Simulation summary

harmonic transition-state theory on rev-vdW-DF2 gives the reaction Ru(Me-amd)2(CO)2* + O* → Ru(CH3NC(CH3)NCH2)(Me-amd)(CO)2* + OH* on Ru(0001) precovered with 7.5 O per nm² (1.59 nm² cell, Me-amd: N,N'-dimethylacetamidinate) (remark: this method missed its lab check on clean surfaces' barriers; may be too fast, as any rise to the separated fragments isn't counted) a log10 of the forward rate constant in s⁻¹ (200 °C, per site at unit coverages) of -3.6, a log10 of the forward rate constant in s⁻¹ (300 °C, per site at unit coverages) of -0.8 and a log10 of the forward rate constant in s⁻¹ (400 °C, per site at unit coverages) of 1.2. hybrid DFT (HSE06) predicts that the Mn<sub>Ga</sub>–B<sub>Ga</sub> center in GaN (+2 charge state, spin-1, near-Cs symmetry) has a net spin on all the B atoms of 0.00 electrons, a net spin on all the Ga atoms of 0.09 electrons, a net spin on all the Mn atoms of 2.17 electrons and a net spin on all the N atoms of -0.26 electrons. r²SCAN-D4/SMD//B3LYP-D4 with 12 explicit outer waters predicts that the reduction [Cu(C<sub>6</sub>H<sub>8</sub>N<sub>3</sub>O<sub>2</sub>)(H<sub>2</sub>O)<sub>4</sub>]⁺ + e⁻ = [Cu(C<sub>6</sub>H<sub>8</sub>N<sub>3</sub>O<sub>2</sub>)(H<sub>2</sub>O)] + 3 H<sub>2</sub>O in aqueous solution (ligand, in any protonation state: L-histidinate) (remark: the method's mean absolute error on like measurements is 0.30 V) has a standard reduction potential vs SHE of -0.26 V. r²SCAN on HSE06 geometries predicts that the Li<sub>Ga</sub> defect in beta-Ga<sub>2</sub>O<sub>3</sub> (charge -1, spin 1/2, on the Ga site with 4 O at a mean 1.84 Å, about Cs symmetry, nucleus: Ga with 4 O at 1.78 to 1.88 Å, 3.48 Å from the atom with the most spin, mean of 2 alike) (remark: the sign means little, as η is near 1) has a quadrupole coupling eQVzz/h of ⁶⁹Ga of 22.4 MHz. transition-state theory on PBEsol with r²SCAN+rVV10's prefactor predicts that a single Ag adatom on monolayer MoSe<sub>2</sub> (remark: the same calculation in r2SCAN+rVV10 missed its lab check on barriers; only a scale, as the barrier is under 3 kT) has a rate per path of hopping in the easiest direction (100 °C) of 6.8e+10 s⁻¹, a rate per path of hopping in the easiest direction (250 °C) of 1.4e+11 s⁻¹ and a rate per path of hopping in the easiest direction (400 °C) of 2.2e+11 s⁻¹. RPBE + dilute-defect thermodynamics predicts that one excess Ti atom in Al<sub>3</sub>Ti in I4/mmm (on the Al sublattice, displacing the host Al, D0_22 type) (remark: not checked against measurements; a host atom left its site as it relaxed; may not be converged with the cell's size) has an effective formation energy at low temperature (stoichiometric crystal) of 3.87 eV. HISS predicts that an O vacancy with added NH near the interface of orthorhombic HfO2(100) on amorphous SiO2 (0.7 Å into the orthorhombic HfO2 from interface 1) (remark: one site in one model; a metastable level in HSE06; the same calculation in HSE06 missed its lab check) has a transition level above valence band of orthorhombic HfO2 (+1/0) of 2.66 eV. ωB97M-V/SMD//B3LYP-D4 predicts that the second transition state in the aqueous oxidation of the Si-Si bond of Si(SiH3)2F-SiH3 (a cluster model of silicon) by H2O2 with NH3 (3 further explicit waters, etchant at 1 mol/L, its parts already together, multistep oxidation; at this point: Si-O forms, Si-Si breaks, O-O breaks and H transfer) has a Si-Si Wiberg bond order (bond to the leaving group) of 0.68, an intrinsic atomic orbital charge on the central Si of 0.78 e and an intrinsic atomic orbital charge on the leaving Si of 0.26 e. hybrid DFT (HSE06) predicts that the F<sub>i</sub>–Ti<sub>Si</sub> center in 4H-CSi in P6<sub>3</sub>mc (4H polytype, charge 0, spin 1/2, on the quasi-cubic site of Si, about Cs symmetry, nucleus: F with 1 C at 1.43 Å and 1 Ti at 1.87 Å, part of the defect, 1.87 Å from the atom with the most spin) (remark: this charge is never the stable one; rough, as it's sensitive to the k-mesh; in a test radical the isotropic part was over 25% off the all-electron value) has an isotropic ¹⁹F hyperfine coupling a of 29.9 MHz and an axial ¹⁹F hyperfine coupling b (A∥ = a + 2b) of 8.34 MHz. DFT (r2SCAN) gives F-43m InSb containing 9.0×10²⁰ cm⁻³ of Ge_Sb defects (6.25% of Sb sites) (ordered doping with neutral centers, lattice parameters constrained to undoped r2SCAN+rVV10 values, excluding spin-orbit coupling) (remark: the same calculation in HSE06 missed its lab check) a rise of the absorption edge (undoped host with as many holes in rigid bands) of 0.615 eV, an optical effective mass (undoped host with as many holes in rigid bands) of 0.400 m_e and a unscreened plasma energy (undoped host with as many holes in rigid bands) of 1.76 eV. r²SCAN ΔSCF on HSE06 geometries predicts that a Si atom (bonded to 2 N at 1.81 to 1.84 Å and 2 Si at 2.25 to 2.31 Å; 1.1 Å from the defect's centre; 3.7 Å into the amorphous Si3N4 from the interface at the N face (000-1) of Al0.25Ga0.75N) at an N vacancy (charge 0; spin moment 1 μB; 3.7 Å into the amorphous Si3N4 from the interface at the N face (000-1) of Al0.25Ga0.75N) in a stack of Si<sub>3</sub>N<sub>4</sub> on polar Al<sub>0.25</sub>Ga<sub>0.75</sub>N surfaces (remark: atoms' shifts narrowly missed their lab check; one small model of the interface; the mean of any spin-split line; the carrier is trapped on other atoms nearby; the frozen core made Si's shifts 12% too large in test molecules) has a core-level Si 2p binding-energy shift (relative to the same atom without the defect) of -1.52 eV. RPBE ΔSCF on r²SCAN+rVV10 geometries gives a surface Si atom (bonded to Si and 4 Ti, and to Hf of the adsorbate; level with the adsorbate-free surface's top heavy atom; one of 2 alike) beside intact adsorbed Hf(NEtMe)4 on bare C54-phase TiSi<sub>2</sub>(001) (adsorption density 0.64 nm⁻²) (remark: its lab check passed, but had no case like this; the thin slab distorts; the surface is metastable, as it has a lower form) a core-level Si 2p3/2 binding energy (from the Fermi level, calibrated to one measured line) of 99.04 eV and a core-level Si 2p3/2 binding-energy shift (relative to the substrate's own line) of -0.04 eV. DFT (LDA) gives perovskite-phase SrZrO<sub>3</sub> with 2 yttrium substituted for zirconium and 1 oxygen vacancy for every 8 formula units (most stable of the arrangements considered, mechanically free, symmetry Pm, pseudocubic a, b, c from shortest to longest) (remark: not checked against measurements; the cell is polar, so this may be a frozen ferroelectric's response; includes local shifts around the defects) an ionic polarization from formal charges of 3.5 μC/cm². rev-vdW-DF2 predicts that gaseous Na(C10H20O5)(hfac) (C10H20O5 has SMILES C1COCCOCCOCCOCCO1) (from the crystal with space group P-1, Z = 2 per primitive cell, ordered model of the disordered structure) has a dipole moment of 10.15 D, a lowest harmonic wavenumber of 13 cm-1 and a mean Na-O bond length of 2.450 Å. r²SCAN+rVV10//rev-vdW-DF2 predicts that the reaction SiH<sub>4</sub>* + Br* -> SiH<sub>3</sub>* + HBr* on silicon-terminated Mo<sub>3</sub>Si(110) precovered with 7.4 Br/nm² (A = 1.35 nm²) (remark: the same calculation in rev-vdW-DF2 missed its lab check on clean surfaces' barriers; the barrier may be too high, as the path starts above the reactants' lowest state; the layer rearranges into a higher form than its reference, and a lower one may exist; only an estimate, as no saddle converged; it binds differently on the clean surface) has an energy of the transition state less that on the clean surface, both relative to the gas of 4.33 eV. r²SCAN on HSE06 geometries predicts that the V<sub>O</sub>–Cl<sub>O</sub> center in baddeleyite (O<sub>2</sub>Zr) (charge 0, spin 1/2, on the O site with 3 Zr at a mean 2.09 Å and the O site with 3 Zr at a mean 2.09 Å, about C1 symmetry, nucleus: Zr with 7 O at 2.07 to 2.27 Å, 3.09 Å from the atom with the most spin) (remark: not checked against measurements) has a quadrupole coupling eQVzz/h of ⁹¹Zr of -9.81 MHz.